Compound	Space group	Case	Theory	Remark	Result	expt.
Cr2AsSb	P-6m2	(11-20) surface, 3.8 Å film	DFT-PBE	-	net magnetic moment μ 1.49 μB per atom	-
antimony sulfide (Sb<sub>2</sub>S<sub>3</sub>)	-	point defect I<sub>S</sub> (6-fold site) in a sheet, biaxial strain ε<sub>∥</sub> = -0.5%, I doping level 16.7%	HSEsol	doubtful	total magnetization of the cell 0.000 μB; maximum local spin moment 0.000 μB	-
LaAu	Cmcm	point defect Ag<sub>Au</sub>, biaxial ε<sub>∥</sub> = -0.5% on (001), doping level 1/12	DFT-r2SCAN	-	mean density of states in a window of roughly ±0.4 eV centred on E<sub>F</sub> 0.740 states/eV per atom	-
TiMoN (11-20)	P3m1	7.5 Å slab	DFT-PBEsol	-	mean density of states in a window of roughly ±0.2 eV centred on E<sub>F</sub> 0.676 states/eV per atom	-
Si2CGe	P3m1	(11-20) surface, 6.9 Å film	DFT-PBE	-	E<sub>vac</sub> − E<sub>VBM</sub> 4.40 eV	-
IrCoGeSi	P21	(100) surface, 9.3 Å film	DFT-r2SCAN	-	mean density of states in a window of roughly ±0.2 eV centred on E<sub>F</sub> 0.748 states/eV per atom	-
ordered Mo<sub>0.25</sub>W<sub>0.75</sub>SSe	-	two-dimensional structure	DFT-PBE	doubtful	E<sub>vac</sub> − E<sub>VBM</sub> 5.84 eV	-
TaVN2	P-6m2	(11-20) surface, 8.6 Å film	DFT-PBE	-	mean density of states in a window of roughly ±0.2 eV centred on E<sub>F</sub> 0.654 states/eV per atom	-
γ-lithium aluminum oxide	-	point defect Co<sub>Al</sub>, 1 out of 8	WC	doubtful: it includes the strain energy of another functional's geometry	substitution energy 6.17 eV	-
CsCl-type ruthenium monosilicide	Pm-3m	-	DFT-PBE	-	mean atomic volume 12.6 A^3/atom	-
In<sub>9</sub>Al<sub>2</sub>GaN<sub>12</sub>	P31m	-	BLYP	-	mean atomic volume 15.3 A^3/atom	-
CaSc2CO2	I4/mmm	(100) surface, 5.9 Å film	DFT-PBE	-	⟨d<sub>NN</sub>⟩ 2.163 Å; slab thickness d between the centres of the outermost atoms 3.922 Å; closest atom–atom distance 2.063 Å	-
GST124 (GeSb<sub>2</sub>Te<sub>4</sub>)	R-3m	(10-11) surface, 3.8 Å slab	DFT (LDA)	-	E<sub>vac</sub> − E<sub>F</sub> 5.11 eV	-
wurtzite tin carbide	-	-	DFT-PBEsol	-	lattice parameter a 3.553 Å; c-axis length 5.818 Å	-
In<sub>2</sub>NAs	R3m	point defect Cd<sub>In</sub> (3-fold site), -2% biaxial strain in the (0001) plane (indexed on the ordered cell), 7.14% Cd doping	r2SCAN+SOC	-	mean density of states in a window of roughly ±0.4 eV centred on E<sub>F</sub> 0.166 states/eV per atom	-
MgCo6Si4Ge2	P3m1	-	PET-OMat-S (machine-learned potential)	-	polycrystalline shear modulus in the Voigt-Reuss-Hill approximation 94.41 GPa; polycrystalline Young's modulus (Hill) 239.1 GPa; maximum phonon frequency at Γ (simulation cell) 451.1 1/cm	-
Pt4BiSb7	R3	-	PET-OMat-S (machine-learned potential)	-	K<sub>0</sub> 101 GPa	-
ordered Sn<sub>0.25</sub>Ge<sub>0.25</sub>Si<sub>0.5</sub>O<sub>2</sub>	C2	-	PBE0	-	computed band gap 5.55 eV	-
NaH	I4/mmm	under +1% of biaxial strain in the (001) plane	DFT-PBE	-	lattice parameter a 3.455 Å; c-axis length 4.797 Å	-
BiSb<sub>3</sub>S<sub>3</sub>Te<sub>3</sub>	Cm	-	r2SCAN+D3(BJ)	-	mean spacing of neighbouring layers 9.932 Å	-
TaReS<sub>4</sub>	Pm	two-dimensional structure, 3 ML	optB86b-vdW	doubtful	electron affinity (EA) 4.70 eV	-
rutile hafnia (001)	-	6.4 Å slab	DFT-PBEsol	-	electron affinity (EA) 2.27 eV	HfO2 (phase not stated): electron affinity 2.5 eV
silver (Ag)	-	(001)-oriented slab, ≈10 Å thick, Ag → Ir substitution at the outermost Ag sites	DFT-PBE	-	⟨d<sub>NN</sub>⟩ 2.858 Å; height difference Δz between the highest and lowest atoms 8.015 Å; substituent–host NN distance in the slab 2.840 Å	-
PtCu<sub>2</sub>	I4/mmm	point defect v<sub>Pt</sub> (q = 0), 27-atom simulation cell, Pt-rich chemical potentials	DFT-PBEsol	-	E<sub>form</sub> 1.75 eV	-
yttrium chromite (YCrO<sub>3</sub>)	Pnma	(100) surface, 11.1 Å slab	DFT-PBEsol	not the ground state	⟨d<sub>NN</sub>⟩ 1.985 Å; slab thickness d between the centres of the outermost atoms 10.05 Å; closest atom–atom distance 1.864 Å	-
alpha-quartz silica (0001)	-	11.0 Å slab	SevenNet-0 (machine-learned potential)	-	surface energy per unit area 2.20 J/m^2	SiO2 (quartz, P3121): mean surface energy 0.78 J/m² (powder)
BaSr3S4	Pm-3m	-	PET-MAD-S 1.6 (machine-learned potential)	-	S-wave velocity of the polycrystalline material 2.962 km s⁻¹; Debye temperature from elastic constants 317.4 K	-
ordered Si<sub>0.5</sub>Ge<sub>0.5</sub> (10-10)	R-3m	6.9 Å slab, dangling bonds saturated with H	DFT-r2SCAN	-	electron affinity (EA) 3.34 eV	-
CsPbBrCl2	P4/mmm	-	DFT-PBE	-	mean atomic volume 39.5 A^3/atom	-
niobium(V) oxide (Nb<sub>2</sub>O<sub>5</sub>)	Pbam	-	revPBE	doubtful: it includes the strain energy of another functional's geometry	formation energy per atom -2.56 eV atom⁻¹	Nb2O5 (phase not stated): formation enthalpy -455.2 kcal/mol (298 K, combustion calorimetry)
YSc<sub>7</sub>In<sub>4</sub>N<sub>12</sub>	I4mm	-	r2SCAN+rVV10	doubtful	harmonic mean of the directional hole effective masses 0.407 m0	-
BaSrTa2O6	P4/mmm	F substituting for O (site 1 of 3), 1 in 24	DFT-r2SCAN	-	mean density of states in a window of roughly ±0.4 eV centred on E<sub>F</sub> 0.263 states/eV per atom	-